DFT results

According to DFT-r2SCAN, Ti impurity at the Σ5 (310)[001] symmetric tilt grain boundary in face-centered cubic Rh (solute coverage of one atom per 0.91 nm²) (remark: not checked against measurements) has an E_seg^FS (substitutional site in bulk Rh → most stable site on either fracture surface, negative = bound) of -0.34 eV.